{"compound": "body-centered tetragonal NbO2 (1 0 0)", "space_group": "I4_1/a", "method": "r2SCAN+rVV10", "semilocal electron affinity [eV]": 3.78, "semilocal ionisation energy [eV]": 4.48}
{"compound": "cubic zinc beryllium selenide (Zn3BeSe4)", "space_group": "P-43m", "system": "(1 1 0) slab", "method": "band alignment (HSE06, as a correction to r2SCAN+rVV10)", "limiting barrier from rutile TiO2 by HSE06 [eV]": -2.00, "barrier for holes from rutile TiO2 by HSE06 [eV]": -2.00, "barrier for electrons from rutile TiO2 by HSE06 at the most stable face [eV]": 1.76}
{"compound": "tetragonal MnAl2 intermetallic", "space_group": "P4/mmm", "method": "r²SCAN", "net moment [μB per atom]": 0.00}
{"compound": "trigonal ZnS2O6F2", "space_group": "P-3", "method": "HSE", "calculated band gap [eV]": 7.31}
{"compound": "tetragonal copper cadmium aluminum telluride (CuCdAlTe3)", "space_group": "I-42d", "method": "r²SCAN", "electronic permittivity by r2SCAN": 8.28}
{"compound": "rhombohedral NaZr2AsTe2", "space_group": "R-3m", "method": "DFT-LDA", "volume [Å³ per atom]": 23.7}
{"compound": "MgZrN2", "space_group": "R-3m", "method": "r²SCAN", "volume [Å³ per atom]": 11.5}
{"compound": "perovskite ErCrO3", "method": "r2SCAN+U+rVV10, without spin-orbit coupling, over all directions", "mean electron mass [electron masses]": 1.36}
{"compound": "monoclinic barium gadolinium molybdenum oxide (Ba2GdMoO6)", "space_group": "C2/m", "method": "r2SCAN+U", "density [g/cm³]": 6.83, "energy above competing phases [meV/atom]": -18}
{"compound": "hexagonal gold tantalum sulfide (AuTaS2)", "space_group": "P-6m2", "method": "r²SCAN", "density [g/cm³]": 9.88, "energy above competing phases [meV/atom]": 2, "cohesive energy [eV/atom]": 5.22, "states at Fermi level [per eV per atom]": 0.09}
{"compound": "ZrCd", "space_group": "P4/mmm", "method": "r²SCAN", "bulk modulus [GPa]": 93}
{"compound": "monoclinic Mg4Ti5GeO16", "space_group": "Cm", "method": "r2SCANh", "calculated band gap [eV]": 3.87}
{"compound": "ruarsite (RuAsS)", "space_group": "P21/c", "method": "HSE", "energy of formation [eV per atom]": -0.68}
{"compound": "orthorhombic samarium cobalt germanide (SmCoGe2)", "space_group": "Cmcm", "system": "(1 3 1) slab", "method": "r²SCAN", "remark": "on (131), with the saddle 0.15 eV below the gas", "barrier to splitting gaseous NH3 in r2SCAN [eV]": 0.00}
{"compound": "monoclinic Bi4Sb3Te", "space_group": "Pm", "method": "r2SCAN+rVV10", "volume [Å³ per atom]": 32.5}
{"compound": "monoclinic gallium ruthenium nitride (Ga35RuN36)", "space_group": "Cm", "method": "HSE", "calculated band gap [eV]": 1.18}